r2SCAN with semicore states predicts that an O atom (bonded to 2 Ga and 2 Zn at 1.89 to 2.08 Å) in InGaZnO4 quenched into the amorphous state at 270 K ps⁻¹ (defect-free, quenched sample 8) (remark: such values missed their lab check; a learned potential made the glass) has a C_Q(¹⁷O) of -2.43 MHz.